1. HfO2, (100) film, about 10 Å thick, with Se for the outermost O: GGA-PBE electron affinity 4.97 eV
2. rock-salt HfN(001) surface, 13.5 Å thick layer: GGA-PBEsol mean distance to the nearest neighbour 2.199 Å, distance between the film's outermost nuclei 11.38 Å, shortest distance between two atoms 2.108 Å
3. ZnCdSe$_2$ (R3m, rhombohedral), Au replacing Cd (AuCd), substitution level 1/7: SevenNet-l3i5 (machine-learned potential) substitution energy 1.76 eV
4. HfSn3S8 (Cm), Sb substituting for Sn (site 3 of 3), 1 in 6: PBE+D3(BJ) (remark: doubtful: it relaxed to a cell whose proportions differ from the given one's by over 8%) net spin moment of the cell 0.556 μB, largest spin moment on one atom 0.078 μB
5. Fe3Pt, (111) film, about 9 Å thick: PW91 density of states within about 0.2 eV of the Fermi level 1.220 states/eV per atom, largest spin moment on one atom 2.869 μB
6. β-Ge$_3$N$_4$, neutral Ge vacancy (VGe), supercell of 28 atoms, under nitrogen-rich conditions: GGA-PBEsol formation energy 9.09 eV
7. AlIn$_2$As$_3$(100) surface (I-4m2, tetragonal), 6.3 Å thick layer: HSEsol calculated smallest direct gap 1.397 eV
8. AlB2-type VB$_2$(11-20) surface (P6/mmm, hexagonal), 6.0 Å thick layer: GGA-PBEsol work function 5.40 eV; vs experiment: VB2 (P6/mmm): work function = 3.98 eV (extrapolated to 0 K from linear high-temperature dependence)
9. AlAg, (11-20) film, ca. 9 Å thick, outermost aluminum exchanged for indium: GGA-PBE calculated band gap 0.00 eV
10. cubic SrF$_2$(111) surface, 16.6 Å thick layer: PET-MAD-S 1.6+D3(BJ) (machine-learned potential) surface energy 0.55 J/m²; vs experiment: surface energy = 0.42 J/m² (single crystal, (111) face, cleavage)
11. Ru$_2$NbTi(110) surface (P4/mmm, tetragonal), 6.5 Å thick layer: GGA-PBE (remark: doubtful: it includes the strain energy of another functional's geometry) surface energy 2.23 J/m²
12. AuCo (P4/mmm, tetragonal): GGA-PBEsol magnetic moment 0.88 μB per atom
13. NbMoS$_4$, sheet: r2SCAN meta-GGA work function 6.18 eV
14. TaVC2 (P4/mmm), neutral V vacancy, 32-atom cell: r2SCAN meta-GGA density of states within about 0.4 eV of the Fermi level 0.421 states/eV per atom
15. MgSc$_2$O$_4$ (Fd-3m, cubic): GGA-PBEsol lattice constant a 8.730 Å
16. Au3Ag (R-3m), neutral Au vacancy (site 4 of 4), 32-atom cell, Au-rich: MACE-MPA-0 (machine-learned potential) formation energy 0.39 eV